Calculated properties

SiGe3 (P-4m2); PET-MAD-S 1.6 (machine-learned potential); volume per atom 22.1 Å³/atom
rhombohedral InGaNAs (R3m), under biaxial strain of +1.2% in the (0001) plane; r²SCAN; calculated VBM–CBM gap 0.00 eV